Simulation summary

Calculations on the (001) rock-salt ScN surface [Fm-3m, no. 225] (film 4.5 angstroms in thickness) with PW91 yield an ionization potential of 3.1 eV.